{"formula": "α-cristobalite SiO2(101) surface with 4.9 single silanol groups per nm²", "case": "C atom (in C10H24N3W; bonded to 3 H and C; one of 6 alike) of the adsorbed product of the step O-H* + W(NtBu)2(NMe2)2 → O-W(NtBu)2(NMe2)* + HNMe2, adsorbed at an areal density of 0.61/nm²", "xc": "r2SCAN ΔSCF on r2SCAN+rVV10 geometries", "remark": "its lab check passed, but had no case like this; the product may have lower forms", "E_B(C 1s) (adsorbate-free surface E_vac = 0, calibrated to one experimental line) [eV]": 289.85}
{"formula": "Ru(0001) (clean surface)", "case": "C atom (bonded to 2 H, C and Al, and to Ru of the surface; one of 2 alike) of intact adsorbed AlEt3, adsorbed at an areal density of 0.99/nm²", "xc": "r2SCAN ΔSCF on r2SCAN+rVV10 geometries", "remark": "its lab check passed, but had no case like this; partly dissociated, with a bond stretched by over 18%", "binding energy E_b of the carbon 1s level with respect to the Fermi energy after calibration to one experimental line [eV]": 284.00}
{"formula": "OH-terminated m-HfO2(-111) (terminal OH: 2.3 nm⁻², bridging OH: 2.3 nm⁻²)", "case": "C atom (in C12H14Hf; bonded to 3 C and Hf; C-C 1.41 to 1.49 Å, C-Hf 2.62 Å) of the adsorbed product of the step O-H* + O-Hf(MeCp)2(OMe)* → (O)2Hf(MeCp)2* + MeOH (earlier: Hf(MeCp)2Me(OMe) binds at O-H and loses Me as CH4), adsorbed at an areal density of 0.76/nm²", "xc": "PBEsol ΔSCF on r2SCAN+rVV10 geometries", "remark": "its lab check passed, but had no case like this; the product may have lower forms", "E_B(C 1s) (adsorbate-free surface E_vac = 0, calibrated to one experimental line) [eV]": 289.90}
{"formula": "bare Mo(110)", "case": "C atom (bonded to H and 2 C, and to Mo of the surface; one of 2 alike) of intact adsorbed HfCp2Me2, coverage 0.89 per nm²", "xc": "RPBE ΔSCF on r2SCAN+rVV10 geometries", "remark": "its lab check passed, but had no case like this; partly dissociated, with a bond stretched by over 18%; at best metastable, as a reacted form is lower", "binding energy E_b of the carbon 1s level with respect to the Fermi energy after calibration to one experimental line [eV]": 284.05}
{"formula": "bare TiN(100)", "case": "C atom (bonded to H and 2 C, and to Ti of the surface; one of 2 alike) of intact adsorbed thiophene, coverage 0.86 per nm²", "xc": "RPBE ΔSCF on r2SCAN+rVV10 geometries", "remark": "its lab check passed, but had no case like this", "binding energy E_b of the carbon 1s level with respect to the Fermi energy after calibration to one experimental line [eV]": 284.51}
{"formula": "amorphous Al2O3 with 7.2 OH groups/nm²", "case": "C atom (bonded to 3 H and O) of intact adsorbed SiMe3(OMe), adsorbed at an areal density of 0.90/nm²", "xc": "r2SCAN ΔSCF on r2SCAN+rVV10 geometries", "remark": "its lab check passed, but had no case like this; one small patch, and a learned potential made the glass; the surface is metastable, as it has a lower form", "E_B(C 1s) (adsorbate-free surface E_vac = 0, calibrated to one experimental line) [eV]": 292.17}
{"formula": "Ir(111) (clean surface)", "case": "C atom (in C8H13Pt; bonded to 3 C) of the adsorbed product of the step Pt(MeCp)Me3 → Pt(MeCp)Me2* + Me*, adsorbed at an areal density of 0.98/nm²", "xc": "RPBE ΔSCF on r2SCAN+rVV10 geometries", "remark": "its lab check passed, but had no case like this; the product may have lower forms", "binding energy E_b of the carbon 1s level with respect to the Fermi energy after calibration to one experimental line [eV]": 283.47}
{"formula": "Si0.5Ge0.5(100), with OH on each dimer's Si and H on its Ge, on alternate sides of the row", "case": "C atom (in C3H9Si; bonded to 3 H and Si; one of 3 alike) of the adsorbed product of the step O-H* + SiMe3(NMe2) → O-SiMe3* + HNMe2, coverage 0.82 per nm²", "xc": "r2SCAN ΔSCF on r2SCAN+rVV10 geometries", "remark": "its lab check passed, but had no case like this; one random arrangement of the alloy; the product may have lower forms", "E_B(C 1s) (adsorbate-free surface E_vac = 0, calibrated to one experimental line) [eV]": 288.70}